Calculated properties

thermal Mo ALD on Mo(110) with MoCl4 as precursor and AlH3(N(CH3)3) as co-reactant, doses: 10 Pa for 2 s then 100 Pa for 10 s, with 5 s purges; a mean-field microkinetic model on rev-vdW-DF2 (worse than guessing on published processes) (remark: this model missed its lab check; saturation is unsure, as dense layers rebuild the surface; by-products leave only because the model's crowding weakens their binding; the cycles deposit an excess of the co-reactant's metal, off the film's composition, with solid AlN favoured; the co-reactant alone keeps depositing its own metal); net GPC (Mo, 100 °C): 3.4 atoms/nm²